Computed values

Formula  System  Method  Remark  Adsorption energy (negative if bound) [eV]
SiH2(NEt2)2 adsorbed on α-cristobalite SiO2(101) with 4.9 Si-CH3 per nm²  molecularly adsorbed at 0.61 per nm²  RPBE-D3//r2SCAN+rVV10  not checked against measurements  -0.60
SiMe2(NMe2)2 adsorbed on hydroxylated monoclinic ZrO2(-111), with 4.5 bridging OH per nm²  molecularly adsorbed at 0.75 per nm²  ωB97M-V//r2SCAN+rVV10  not checked against measurements; a bond of the surface opens  -1.53